Calculated properties

Formula, Symmetry, System, Theory, Result
rhombohedral YOF, R3̄m, "(0001) facet, 12.5 Å film", LDA, EA 2.13 eV
monoclinic ordered Sb₂Se₁.₅Te₁.₅, Pm, "freestanding sheet, 1 layer", PBE+D3(BJ), ΔHf -0.11 eV per atom
monoclinic YScGaAl₃N₆, C2, -, PBE, ρ 4.956 g/cm³; ⟨dNN⟩ 2.072 Å; unit cell dimension a 5.310 Å; b-axis length 9.251 Å; unit-cell parameter c 5.316 Å; conventional unit-cell parameter β 108.9 degrees
tetragonal RbPb₂I₅, I4/mcm, "I-site Se (Se_{I}) (4-fold site), 5% Se", PBEsol, M_tot per cell 1 μ_B; maximum atom-resolved spin moment 0.420 μ_B
trigonal Ag₂Cr₃Se₅STe, P31m, -, MACE-MPA-0 (machine-learned potential), highest Γ-point phonon frequency of the simulation cell 347.7 1/cm
monoclinic Mg₅Zn₂O₇, C2/m, "(100) facet, 9.4 Å film", PBE+D3, valence band maximum below the vacuum level 4.57 eV
cubic CsRbScTlCl₆, F4̄3m, -, LDA, ΔHf -2.09 eV per atom
rhombohedral Zr₃Ge₃N₈, R3, "Zr-site Sb (Sb_{Zr}), 1 in 6", PET-OMat-S (machine-learned potential), energy of substitution 5.31 eV